DFT results

formula, symmetry, case, method, remark, result
rhombohedral Y2CrN, "R-3m, #166", +1.5% isotropic strain within the (0001) plane, LDA, -, density of states within about 0.2 eV of the Fermi level 1.051 states/eV per atom; mean Fermi velocity 2.075 10⁵ m/s; spin polarisation near the Fermi level -15.60 %; largest spin moment on one atom 3.602 μB
hexagonal MnPd5, "P-62m, #189", strained +6.75% in shear between [1-100] and [11-20], PBEsol+SOC, not the ground state, "density of states within about 0.2 eV of the Fermi level 1.208 states/eV per atom; largest spin moment on one atom 3.840 μB; largest orbital moment on one atom, in size 0.014 μB"
Zn2Si, Fm-3m, -1% biaxial strain in the (001) plane, HSE06, -, "density of states within about 0.2 eV of the Fermi level 0.166 states/eV per atom; mean Fermi velocity 10.37 10⁵ m/s; energy relative to the unstrained cell 1.470 meV/atom; mean in-plane stress, positive in tension -1.264 GPa"
NbNi, P4/mmm, -, HSE06, -, density of states within about 0.2 eV of the Fermi level 0.670 states/eV per atom; mean Fermi velocity 5.752 10⁵ m/s
delafossite PtCoO2, -, -, PBEsol, "doubtful: the average over energy may be far from the value at the Fermi level itself, and can even change the other way", density of states within about 0.2 eV of the Fermi level 0.170 states/eV per atom
hexagonal zirconium dialuminide, "P6/mmm, #191", "uniaxial ε_[1-100] = -4.5%, ε_⊥ = 0", r2SCAN, -, "density of states within about 0.2 eV of the Fermi level 0.332 states/eV per atom; mean Fermi velocity 7.123 10⁵ m/s; energy relative to the unstrained cell 28.55 meV/atom; uniaxial stress, positive in tension -12.31 GPa"
tetragonal TiPt3, "I4/mmm, #139", cell parameters taken from TiAl3, r2SCAN, -, "density of states within about 0.2 eV of the Fermi level 0.569 states/eV per atom; mean Fermi velocity 3.853 10⁵ m/s; Drude plasma energy (mean over directions) 4.405 eV; Drude plasma energy (in the basal plane) 4.307 eV; Drude plasma energy (along c) 4.597 eV; resistivity times mean free path, ρλ (mean over directions) 13.48 10⁻¹⁶ Ω m²"
monoclinic ordered W0.5Mo0.5Si0.5Ge1.5, "Cm, #8", -1% uniaxial strain parallel to [100], optB88-vdW, -, density of states within about 0.2 eV of the Fermi level 0.179 states/eV per atom
Si3C, C2/m, "+1.5% biaxial strain in the (001) plane, other dimensions held", r2SCAN, -, density of states within about 0.2 eV of the Fermi level 0.178 states/eV per atom
tetragonal Ti4CuAg, "P4/mmm, #123", -, BEEF-vdW, -, density of states within about 0.2 eV of the Fermi level 0.704 states/eV per atom
hexagonal Pd2Ge, "P-62m, #189", strained +3.6% in shear between [0001] and [11-20], LDA, -, density of states within about 0.2 eV of the Fermi level 0.252 states/eV per atom
tetragonal AuAg2Zn, "I-4m2, #119", -, optB86b-vdW, -, density of states within about 0.2 eV of the Fermi level 0.280 states/eV per atom; mean Fermi velocity 12.84 10⁵ m/s
tetragonal TaTiMo3, "I4mm, #107", -, PBEsol, -, density of states within about 0.2 eV of the Fermi level 0.834 states/eV per atom; shear modulus (Hill average) 78.24 GPa; Young's modulus (Hill average) 210.3 GPa; elastic constant C11 382.7 GPa; elastic constant C12 149.2 GPa; elastic constant C13 148.7 GPa
tetragonal Co5Ni, "P4/mmm, #123", cell parameters taken from Rh5Ni, HSE06, "doubtful: the run may have ended in a false, metastable or unconverged electronic or spin state", density of states within about 0.2 eV of the Fermi level 0.422 states/eV per atom; spin polarisation near the Fermi level -51.17 %; largest spin moment on one atom 2.111 μB
Ti4ZnCoN2, Amm2, +2.4% biaxial strain in the (010) plane, HSE06, -, "density of states within about 0.2 eV of the Fermi level 0.406 states/eV per atom; energy relative to the unstrained cell 16.99 meV/atom; mean in-plane stress, positive in tension 9.128 GPa"
rhombohedral Sc3Sb2, "R-3m, #166", -, PBEsol, -, density of states within about 0.2 eV of the Fermi level 0.975 states/eV per atom; shear modulus (Hill average) 31.04 GPa; Young's modulus (Hill average) 79.30 GPa; elastic constant C11 93.22 GPa; elastic constant C12 41.01 GPa; elastic constant C13 37.90 GPa
tetragonal ScSbSe, "P4/nmm, #129", -, SOGGA, -, density of states within about 0.2 eV of the Fermi level 0.377 states/eV per atom; shear modulus (Hill average) 41.29 GPa; Young's modulus (Hill average) 102.0 GPa; elastic constant C11 132.3 GPa; elastic constant C12 59.94 GPa; elastic constant C13 21.48 GPa
Hf2BSe MAX phase, -, -, SCAN+rVV10, -, density of states within about 0.2 eV of the Fermi level 0.382 states/eV per atom
tetragonal Ti2SiPTe2, "P-4m2, #115", -, LDA, -, density of states within about 0.2 eV of the Fermi level 0.350 states/eV per atom
rhombohedral CoNiGe2Si2, "R-3m, #166", -, r2SCAN, -, "density of states within about 0.2 eV of the Fermi level 0.180 states/eV per atom; Drude plasma energy (mean over directions) 5.276 eV; Drude plasma energy (in the basal plane) 5.401 eV; Drude plasma energy (along c) 5.015 eV; resistivity times mean free path, ρλ (mean over directions) 16.75 10⁻¹⁶ Ω m²; resistivity times mean free path, ρλ (in the basal plane) 15.94 10⁻¹⁶ Ω m²"
monoclinic Au5Ge, "C2/m, #12", -, WC, -, density of states within about 0.2 eV of the Fermi level 0.334 states/eV per atom
cubic NbVMo2, "Fm-3m, #225", -, rev-vdW-DF2, -, density of states within about 0.2 eV of the Fermi level 0.675 states/eV per atom; mean Fermi velocity 6.790 10⁵ m/s
tetragonal Zn2InAl2, "I4/mmm, #139", -, MS-B86bl, -, density of states within about 0.2 eV of the Fermi level 0.260 states/eV per atom
tetragonal BaAgIn6, "P4/mmm, #123", -, vdW-DF3-opt2, doubtful, density of states within about 0.2 eV of the Fermi level 0.288 states/eV per atom